Zr2TeSe (Amm2)
functional: GGA-PBEsol
volume: 21.2 Å³ per atom

Al₅Mn₂Sc (No. 139), +0.8% isotropic strain within the (001) plane
functional: r²SCAN
volume: 15.6 Å³ per atom

HfSc₂N₃ (No. 164)
functional: GGA-PBEsol
volume: 11.2 Å³ per atom

ordered Zr₀.₅Ti₀.₅Te₂ (No. 10), -2% uniaxial deformation along [001]
functional: rev-vdW-DF2
volume: 27.8 Å³ per atom

ordered Ge₀.₇₅Sn₀.₂₅ (No. 225)
functional: LAK
volume: 21.9 Å³ per atom

ordered W₀.₅Mo₀.₅S₂ (No. 8)
functional: r²SCAN+D3(BJ)
volume: 17.9 Å³ per atom

Ta3NbW2Ag2 (Pmm2), at 3 GPa
functional: SOGGA
volume: 16.6 Å³ per atom

Al₅PtNi₄ (No. 123)
functional: GGA-PBEsol
volume: 12.3 Å³ per atom

Ca3TeO6 (R-3)
functional: DFT-LDA
volume: 12.8 Å³ per atom

Ru7Rh2Ni (P3m1), -4.5% biaxial strain in the (0001) plane
functional: HISS
volume: 12.1 Å³ per atom

W₃Se₅Te (No. 8)
functional: rev-vdW-DF2
volume: 21.6 Å³ per atom

Co₂KSe₂ (No. 139)
functional: DFT-LDA
volume: 17.9 Å³ per atom

Ca3In (Cmcm)
functional: r²SCAN
volume: 36.3 Å³ per atom

Cd₂Pb₅Se₂Te₅ (No. 160)
functional: GGA-PBEsol
volume: 30.0 Å³ per atom

MoNb₇ (No. 123)
functional: HSE
volume: 17.4 Å³ per atom

Mg₃N₂ (No. 194)
functional: PBEsol+D3(BJ)
volume: 12.2 Å³ per atom